Cd [P63/mmc, hexagonal], (0001) ESF by RPBE on r²SCAN geometries (remark: not checked against measurements) -> fault energy 34.6 mJ/m²
InP [F-43m, cubic], ISF lying in the (111) plane, 3% compressive strain normal to the plane, including the work done against the constant normal stress by HSE06 on r²SCAN geometries (remark: not checked against measurements) -> fault energy 23.9 mJ/m²
AlP [F-43m, cubic], ISF lying in the (111) plane by r²SCAN with an RPA correction -> fault energy 26.9 mJ/m²
SZn [F-43m, cubic], coherent (111) twin boundary, rotational twin, p-type, carrier concentration 10×10^20 cm^-3 by DFT-r2SCAN (remark: not checked against measurements) -> fault energy 6.8 mJ/m²
BN [F-43m, cubic], hexagonal stacking inclusion, four layers thick, on (111), both interfaces combined by LDA on r²SCAN geometries (remark: not checked against measurements) -> fault energy 405 mJ/m²
Pt [Fm-3m, cubic], coherent (111) twin boundary, in-plane biaxial strain of −2% (negative = compressive) by LDA on r²SCAN geometries (remark: not checked against measurements) -> fault energy 118 mJ/m²
(0001) I2 stacking fault in random hcp Ru0.917W0.083, solute atoms not allowed to segregate by DFT-r2SCAN (remark: this method missed its lab check) -> fault energy 614 mJ/m²
Si [Fd-3m, cubic], coherent (111) twin boundary, at a hole carrier density n_h of 2×10^20 cm^-3 by PBEsol on r²SCAN geometries (remark: not checked against measurements) -> fault energy 5.7 mJ/m²
Al3Sc [Pm-3m, cubic], coherent (111) twin boundary by PBEsol on r²SCAN geometries (remark: not checked against measurements) -> fault energy 80.2 mJ/m²
Ir [Fm-3m], coherent twin boundary on (111), under 3% tensile strain along the plane's normal, counting the work against that constant stress by DFT-r2SCAN (remark: not checked against measurements) -> fault energy 186 mJ/m²
Ru [Fm-3m], intrinsic stacking fault on (111), under 2% compressive biaxial strain in the plane by DFT-r2SCAN (remark: not checked against measurements) -> fault energy -458 mJ/m²
C [Fd-3m, cubic], ISF lying in the (111) plane, at a hole carrier density n_h of 10×10^20 cm^-3 by DFT-r2SCAN (remark: not checked against measurements) -> fault energy 287 mJ/m²
InN [P63mc, hexagonal], (11-20) prismatic stacking fault, fault vector 1/2[1-101] by PBEsol on r²SCAN geometries (remark: not checked against measurements) -> fault energy 627 mJ/m²
AlAs [F-43m, cubic], coherent (111) twin boundary, rotational twin, p-type, carrier concentration 10×10^20 cm^-3 by PBEsol on r²SCAN geometries (remark: not checked against measurements) -> fault energy 6.0 mJ/m²
SeZn [F-43m, cubic], ISF lying in the (111) plane, in-plane biaxial strain of −2% (negative = compressive) by LDA on r²SCAN geometries (remark: not checked against measurements) -> fault energy 14.9 mJ/m²
AsB [F-43m, cubic], (111) ESF by LDA on r²SCAN geometries (remark: not checked against measurements) -> fault energy 4.5 mJ/m²
AlN [P63mc], prismatic stacking fault on (11-20), with a shift of 1/2[1-101] by LDA on r²SCAN geometries (remark: not checked against measurements) -> fault energy 1121 mJ/m²
CSi [F-43m, cubic], coherent (111) twin boundary, rotation twin, in-plane biaxial strain of −2% by PBEsol on r²SCAN geometries (remark: not checked against measurements) -> fault energy -25.6 mJ/m²
AlSb [F-43m, cubic], coherent (111) twin boundary, rotation-type twin, compressed by 3% perpendicular to the fault plane, constant-stress enthalpy including the work term by PBEsol on r²SCAN geometries (remark: not checked against measurements) -> fault energy 14.2 mJ/m²
Au [Fm-3m, cubic], coherent (111) twin boundary, in-plane biaxial strain of −2% (negative = compressive) by DFT-r2SCAN (remark: not checked against measurements) -> fault energy 2.7 mJ/m²
AsIn [F-43m, cubic], ISF lying in the (111) plane, at a hole carrier density n_h of 2×10^20 cm^-3 by PBEsol on r²SCAN geometries (remark: not checked against measurements) -> fault energy 31.5 mJ/m²
BP [F-43m, cubic], (111) ESF by PBEsol on r²SCAN geometries (remark: not checked against measurements) -> fault energy 6.2 mJ/m²
CdTe [F-43m], coherent twin boundary on (111), a rotation twin, with 2×10²⁰ free electrons per cm³ by HSE06 on r²SCAN geometries (remark: not checked against measurements; the cell has little or no gap) -> fault energy 5.3 mJ/m²
Re [P63/mmc, hexagonal], (0001) ESF by LDA on r²SCAN geometries (remark: not checked against measurements) -> fault energy 399 mJ/m²